According to MACE-MPA-0 (machine-learned potential), Sn9Si7 (space group Cmm2) (+1.6% biaxial strain in the (001) plane) has a volume of 28.5 Å³ per atom.